[transition-state theory on PBEsol with r2SCAN+rVV10's prefactor] one adsorbed W atom on an Au(111) substrate (remark: the same calculation in r2SCAN+rVV10 missed its lab check on barriers; the adatom is metastable, as it's lower once it enters or rearranges the surface; the prefactor is assumed, and may be tenfold off): kex per path, adatom ↔ surface atom (T = 25 °C) = 2.5e+07 s⁻¹, kex per path, adatom ↔ surface atom (T = 100 °C) = 2.3e+08 s⁻¹, kex per path, adatom ↔ surface atom (T = 250 °C) = 3.1e+09 s⁻¹, kex per path, adatom ↔ surface atom (T = 400 °C) = 1.3e+10 s⁻¹